Computed values

## B4 zinc oxide, C_O center, charge 0, spin 1, about C1 symmetry, nucleus: Zn with 3 O at 1.96 to 2.00 Å and 1 C at 2.01 Å, 2.01 Å from the atom with the most spin
DD-PBE0 on HSE06 geometries results
eQV_zz/h (⁶⁷Zn): 5.96 MHz
integrated spin magnetization in the atom's Voronoi volume: 0.084 electrons

## IGZO (space group P2/m), Zn_In center, Ga and Zn ordered in rows, charge +1, spin 1, on the In site with 6 O at a mean 2.19 Å, about Cs symmetry, nucleus: Zn with 4 O at 1.95 to 2.06 Å, 2.06 Å from the atom with the most spin, mean of 2 alike
r2SCAN on HSE06 geometries results
eQV_zz/h (⁶⁷Zn): 17.9 MHz
integrated spin magnetization in the atom's Voronoi volume: 0.040 electrons

## diamond cubic silicon (space group Fd-3m), Zn_i center, charge +1, spin 1/2, about Td symmetry, nucleus: Zn with 10 Si at 2.47 to 2.77 Å, part of the defect and with the most spin
HSE results
remark: probably depends on the cell's size
eQV_zz/h (⁶⁷Zn): 0.00 MHz
integrated spin magnetization in the atom's Voronoi volume: 0.196 electrons
net s-electron spin within the atom's projector augmented-wave sphere: 0.158 electrons
PAW-sphere p spin population of the atom: 0.008 electrons
d-projected spin magnetization within the atom's PAW sphere: -0.004 electrons